DFT results

amorphous InGaZnO4, O atom (bonded to 2 In and 2 Ga; 3.80 Å from the defect) at interstitial H (charge -1; as H on metal; nearest metals Ga at 1.9 Å, In at 1.9 Å, Ga at 3.2 Å, Ga at 3.2 Å and Ga at 3.4 Å) by r²SCAN (remark: such values missed their lab check; a learned potential made the glass; usually not the lowest form at this charge; includes a lasting rearrangement of the glass) -> ¹⁷O QCC (C_Q) 2.70 MHz, quadrupole asymmetry parameter η 0.32